r2SCAN+U predicts that Ca2CrHfO6 (space group P21/c) has a C46 of 4.5 GPa.

r2SCAN predicts that Ca6PN2 (space group C2/m, No. 12) has a C46 of 0.2 GPa.

r2SCAN gives BaRh3B2 (space group P6/mmm, No. 191) a C11 of 324 GPa, a C12 of 128 GPa, a C13 of 96.2 GPa, a C33 of 392 GPa and a C44 of 79.1 GPa.

r2SCAN predicts that SrCa3Cu (space group P2_1/m, No. 11) has a C46 of 1.2 GPa.

r2SCAN gives TiV4Mo5 (space group P4/mmm, No. 123) a C11 of 348 GPa, a C12 of 165 GPa, a C13 of 157 GPa, a C33 of 339 GPa, a C44 of 25.4 GPa and a C66 of 23.6 GPa.

r2SCAN predicts that MnTi4N5 (space group I4/m, No. 87) has a C11 of 487 GPa, a C12 of 174 GPa, a C13 of 133 GPa, a C33 of 549 GPa, a C44 of 176 GPa and a C66 of 168 GPa.

r2SCAN+rVV10 predicts that Ba3AgIn (space group Cmcm, No. 63) has a C44 of 9.7 GPa, a C55 of 7.2 GPa and a C66 of 9.1 GPa.

r2SCAN predicts that NaCa2IO6 (space group P21/c) has a C11 of 167 GPa, a C12 of 60.3 GPa, a C13 of 50.6 GPa, a C22 of 169 GPa, a C23 of 53.1 GPa and a C33 of 136 GPa.

r2SCAN predicts that KTP-type TlTiO(PO4) has a C11 of 167 GPa, a C12 of 46.0 GPa, a C13 of 49.7 GPa, a C22 of 161 GPa, a C23 of 57.8 GPa and a C33 of 173 GPa.

r2SCAN predicts that Fe2Ni3Pd2 (space group C2/m, No. 12) has a C46 of -2.4 GPa.

r2SCAN+rVV10 gives La4Sb2AsP (space group P2/m, No. 10) a C44 of 53.9 GPa, a C55 of 53.7 GPa, a C66 of 38.4 GPa, a C15 of -18.0 GPa, a C25 of 18.1 GPa and a C35 of 0.1 GPa.

r2SCAN+rVV10 gives PtP2O6F2 (space group P-3) a C15 of 0.8 GPa.

r2SCAN+U gives CuFe2(P2O7)2 (space group P2_1/c, No. 14) a C46 of 8.9 GPa.

r2SCAN gives SrCa6Ir (space group C2/c, No. 15) a C46 of 1.1 GPa.

r2SCAN gives MnAu6Sn (space group C2/m, No. 12) a C46 of 1.3 GPa.

r2SCAN+U predicts that Mg2Ni2RhO6 (space group C2/m, No. 12) has a C11 of 250 GPa, a C12 of 94.2 GPa, a C13 of 88.3 GPa, a C22 of 305 GPa, a C23 of 100 GPa and a C33 of 262 GPa.